Task: estimate the DFT-r2SCAN result for a substitutional Ti impurity at the Gd site in GdNiO3 (R-3c) (1 out of 8).
Answer: near-EF spin polarization 97.59 %, total spin moment per cell 58 μB and maximum spin magnetic moment on a single atom 6.759 μB

Task: estimate the DFT-r2SCAN result for the (101) surface of Nb5Mo4Fe (P4/mmm) (9.3 Å film).
Answer: near-EF spin polarization -8.13 %

Q: What does r²SCAN+rVV10 give for a substitutional Se impurity at the S site (next to 1 Cr and 2 Sb) in Sb2CrS6 (P-1) (1 out of 24) (remark: doubtful: the average over energy may be far from the value at the Fermi level itself, and can even change the other way)?
A: The near-EF spin polarization is -13.48 %.

Task: estimate the DFT-r2SCAN result for the (100) surface of CeRh2Ge2 (I4/mmm) (4.1 Å film) (remark: doubtful).
Answer: near-EF spin polarization 43.09 % and maximum spin magnetic moment on a single atom 0.801 μB

Q: What does MS-PBEl give for the CeAl2Ge2 (11-20) surface (P-3m1) (film thickness 8.5 Å) (remark: doubtful)?
A: The near-EF spin polarization is 47.30 %.

Task: estimate the DFT-r2SCAN result for the neutral Ni vacancy in SrNiO3 (Pm-3m) (40-atom supercell) (remark: doubtful).
Answer: near-EF spin polarization -21.10 %

Task: estimate the DFT-PBEsol result for the Fe5PtPdNi3 (010) surface (Amm2) (film thickness 3.6 Å) (remark: doubtful).
Answer: near-EF spin polarization -55.74 %

Q: What does DFT-r2SCAN give for the GdCuGa3 (100) surface (I4mm) (film thickness 4.1 Å)?
A: The near-EF spin polarization is -23.77 % and the maximum spin magnetic moment on a single atom is 6.860 μB.